r2SCAN meta-GGA gives Si in P63/mmc, No. 194 (hexagonal-diamond structure, in tension along [0001], other stresses relaxed) a ΔV/V0 at 15% tensile strain of 12.2 %, a ΔV/V0 at 17.5% tensile strain of 14.3 %, a ΔV/V0 at 20% tensile strain of 16.4 % and a ΔV/V0 at 22.5% tensile strain of 18.8 %.
r2SCAN meta-GGA predicts that Ag3Sn in Pmmn, No. 59 (D0ₐ-type (b < c < a), uniaxial tensile stress along [100]) has a ΔV/V0 at 1% tensile strain of 0.3 %, a ΔV/V0 at 2.5% tensile strain of 0.7 %, a ΔV/V0 at 5% tensile strain of 1.2 %, a ΔV/V0 at 7.5% tensile strain of 1.7 %, a ΔV/V0 at 8.8% tensile strain of 1.9 % and a ΔV/V0 at 9.3% tensile strain of 2.0 %.